We ran r2SCAN+rVV10//rev-vdW-DF2 on the reaction HCOOH* → COOH* + H* on Ru(0001) precovered with 4.9 C2H5 per nm² (1.02 nm² cell) (remark: the same calculation in rev-vdW-DF2 missed its lab check on clean surfaces' barriers; the layer has a lower arrangement that the search missed; the search may have missed a lower arrangement of the layer; the barrier may be far too high, as the top wasn't joined to the reactant; no saddle, as the path falls straight to the products) and found that its Ea along the proposed path (from the adsorbed reactant) is 0.16 eV and its maximum energy along the proposed path relative to the separately adsorbed products is 1.07 eV. We ran rev-vdW-DF2 on Ni(CO)4(ads) → Ni(CO)3(ads) + CO(ads) on NiSi2(111) (Si termination, Cl precoverage 7.8 nm⁻²) (1.15 nm² of surface per periodic cell) (remark: this method missed its lab check on clean surfaces' barriers; no saddle was found on the path) and found that its Ea along the proposed path (from the adsorbed reactant) is 1.29 eV, its highest energy on the proposed pathway, relative to the vapor-phase reactant is 1.01 eV and its change in peak energy of the proposed reaction pathway from the clean surface, both referenced to the gas phase is 0.94 eV. When the reaction Ir(EtCp)(CO)2* → Ir(CO)2* + (EtCp)* on Ir(111) precovered with 5.6 NH per nm² (1.61 nm² cell) is calculated with optB88-vdW//rev-vdW-DF2 (remark: the same calculation in rev-vdW-DF2 missed its lab check on clean surfaces' barriers; the layer rearranges into a higher form than its reference, and a lower one may exist; an adsorbate's ring lies on the surface, and has nearly left its metal; the layer has a lower arrangement that the search missed; the barrier may be too high, as the path starts above the reactants' lowest state; the search may have missed a lower arrangement of the layer; no saddle, and the path may rise further), the Ea along the proposed path (from the adsorbed reactant) is 0.72 eV. We ran RPBE//rev-vdW-DF2 on the reaction Si2H6* → SiH3SiH2* + H* on Rh(111) precovered with 1.3 hfac per nm² (1.57 nm² cell, hfac: hexafluoroacetylacetonate) (remark: it may split as it lands; no saddle was found on the path; further bonds break past the saddle; the reactant is unbound in this method, so this means little; the top lies below the separated reactants or products) and found that its Ea along the proposed path (from the adsorbed reactant) is -0.01 eV. When the reaction Ta(CH3)3Cl2* → Ta(CH3)3Cl* + Cl* on Si-terminated TaSi2(10-12) precovered with 11.8 Si per nm² (1.53 nm² cell) is calculated with r2SCAN+rVV10//rev-vdW-DF2 (remark: the same calculation in rev-vdW-DF2 missed its lab check on clean surfaces' barriers; no saddle, as the path falls straight to the products; the top lies below the separated reactants or products), the Ea along the proposed path (from the adsorbed reactant) is -0.24 eV and the highest energy on the proposed pathway, relative to the vapor-phase reactant is -0.97 eV. When breakdown of Mo(CH2CHCHCH2)3 already adsorbed on molybdenum (110) into Mo(CH2CHCHCH2)2* and CH2CHCHCH2* is calculated with optB88-vdW//rev-vdW-DF2 (remark: the same calculation in rev-vdW-DF2 missed its lab check; the barrier may be far too high, as the path may not begin at the reactant's lowest pose; no saddle, as the path falls straight to the products), the Ea along the proposed path (from the adsorbed reactant) is 1.25 eV. We ran r2SCAN+rVV10//rev-vdW-DF2 on the reaction Co(Me-amd)2* → Co(Me-amd)* + Me-amd* on Si-terminated CoSi2(111) precovered with 5.4 CH3 per nm² (1.49 nm² cell, Me-amd: N,N'-dimethylacetamidinate) (remark: the same calculation in rev-vdW-DF2 missed its lab check on clean surfaces' barriers; the surface itself rearranges; an adsorbed state may be short-lived; the barrier may be far too high, as the path may not begin at the reactant's lowest pose; the barrier may be far too high, as the top wasn't joined to the reactant; no saddle, as the path falls straight to the products; may be bound too weakly, as this method favours another spin) and found that its Ea along the proposed path (from the adsorbed reactant) is 0.44 eV. We ran optB88-vdW//rev-vdW-DF2 on dissociation of adsorbed Al(CH<sub>3</sub>CH(CH<sub>2</sub>)CH<sub>3</sub>)2(EtCp) into Al(CH<sub>3</sub>CH(CH<sub>2</sub>)CH<sub>3</sub>)2* and EtCp* on Al/Ir-terminated IrAl(110) (remark: the same calculation in rev-vdW-DF2 missed its lab check; an adsorbate's ring lies on the surface, and has nearly left its metal; no saddle was found on the path) and found that its Ea along the proposed path (from the adsorbed reactant) is 0.34 eV.